First-principles data

* orthorhombic O4Sn3Zn (Pmm2, no. 25): SevenNet-l3i5+D3(BJ) (machine-learned potential) ΔE_f -1.26 eV per atom
* tetragonal AlF4K (I-4m2, no. 119): SevenNet-0 (machine-learned potential) ΔE_f -3.24 eV per atom
* orthorhombic Cd2CsN4RbY2 (P222, no. 16): optB88-vdW ΔE_f -0.57 eV per atom
* tetragonal BaMgSi (P4/nmm, no. 129): DFT (r2SCAN) ΔE_f -0.48 eV per atom
* monoclinic Cr3Fe4 (C2/m, no. 12): SevenNet-0 (machine-learned potential) ΔE_f -0.03 eV per atom
* tetragonal Ba2HfO4 (I4/mmm, no. 139): DFT (PBE) ΔE_f -3.12 eV per atom
* Ca2Ir3O8 (R-3m): SevenNet-0 (machine-learned potential) ΔE_f -1.49 eV per atom
* BCT-OZn: DFT (PBEsol) ΔE_f -1.46 eV per atom; vs lab value: OZn (P63mc): formation enthalpy = -350.46 kJ/mol, or -1.8161 eV/atom (single crystal, 298.15 K, calorimetry)
* GaNaO6Si2 clinopyroxene: DFT (PBE) ΔE_f -2.43 eV per atom
* tetragonal Mn2As (P4/nmm): DFT (PBEsol) (remark: doubtful: it includes the strain energy of another functional's geometry) ΔE_f -0.15 eV per atom
* trigonal Al3As6Ga5InSb3 (P31m, no. 157): DFT (PBEsol) ΔE_f -0.24 eV per atom
* Pt2AgCu3 (Amm2): DFT (PBEsol) ΔE_f -0.04 eV per atom
* orthorhombic IrPtSi2 (Pmn21, no. 31): PET-MAD-S 1.6 (machine-learned potential) ΔE_f -0.76 eV per atom
* monoclinic NbP2Ta (Cm, no. 8): DFT (r2SCAN) ΔE_f -1.06 eV per atom
* MgLaGa (P-62m): PBE+D3(BJ) (remark: doubtful: it includes the strain energy of another functional's geometry) ΔE_f -0.49 eV per atom
* rhombohedral Al4C (R-3m, no. 166): DFT (PBEsol) (remark: doubtful: it includes the strain energy of another functional's geometry) ΔE_f 0.40 eV per atom
* rock-salt InAs (Fm-3m): PET-OMat-S (machine-learned potential) ΔE_f -0.03 eV per atom; vs lab value: InAs (F-43m): formation enthalpy = -58.6 kJ/mol (298 K)
* rhombohedral AsLiO6Sr3 (R-3c, no. 167): PBEsol+D3 (remark: doubtful: it includes the strain energy of another functional's geometry) ΔE_f -2.60 eV per atom
* monoclinic NbSe2TaTe2 (Cm, no. 8): DFT (LDA) (remark: doubtful: it includes the strain energy of another functional's geometry) ΔE_f -0.64 eV per atom
* monoclinic As4Ca2GaLiSr2 (Cm, no. 8): DFT (PBEsol) (remark: doubtful: it includes the strain energy of another functional's geometry) ΔE_f -0.98 eV per atom
* tetragonal AgKTe (P4/nmm, no. 129): PBE+D3(BJ) (remark: doubtful: it includes the strain energy of another functional's geometry) ΔE_f -0.63 eV per atom
* monoclinic GeLi4O6Si (Cm, no. 8): DFT (PBEsol) ΔE_f -2.32 eV per atom
* orthorhombic GeS (Pnma): DFT (PBE) (remark: doubtful: it includes the strain energy of another functional's geometry) ΔE_f -0.27 eV per atom; vs lab value: formation enthalpy = -69 kJ/mol, or -0.358 eV/atom (orthorhombic)
* Na3As-type Rb3As (P63/mmc): DFT (PBE) ΔE_f -0.27 eV per atom
* NaSr3BiO6 (R-3c): SevenNet-0+D3(BJ) (machine-learned potential) ΔE_f -2.27 eV per atom
* rhombohedral Mg4O7Zn3 (R3m, no. 160): DFT (LDA) (remark: doubtful: it includes the strain energy of another functional's geometry) ΔE_f -2.27 eV per atom
* orthorhombic HfO4W (Pmmm, no. 47): DFT (r2SCAN) (remark: doubtful: it includes the strain energy of another functional's geometry) ΔE_f -2.78 eV per atom
* hexagonal N4Nb3Ta (P-6m2, no. 187): DFT (PBE) (remark: doubtful: it includes the strain energy of another functional's geometry) ΔE_f -1.30 eV per atom
* monoclinic Hf2NiPt5Si8 (Pm, no. 6): revTPSS (remark: doubtful: it includes the strain energy of another functional's geometry) ΔE_f -0.53 eV per atom
* α-GeSe (Pnma), sheet, 1 layer: MACE-MPA-0 (machine-learned potential) (remark: doubtful: it includes the strain energy of another functional's geometry) ΔE_f -0.21 eV per atom
* orthorhombic Cd4SSe2Te (Pmm2, no. 25): PBEsol+D3(BJ) (remark: doubtful: it includes the strain energy of another functional's geometry) ΔE_f -0.45 eV per atom
* tetragonal Ga6La (P4/nbm, no. 125): DFT (r2SCAN) (remark: doubtful: it includes the strain energy of another functional's geometry) ΔE_f -0.41 eV per atom